DFT results

Formula  Space group  Functional  Electron occupation of the 1s subshell per hydrogen atom  DOS-weighted average of E − E_VBM over occupied H 1s states [eV]  Electron occupation of the 5p subshell per iodine atom  DOS-weighted average of E − E_VBM over occupied I 5p states [eV]
GdO2H2I  P2_1/m  r²SCAN+rVV10  0.3  -7.16  5.4  -1.88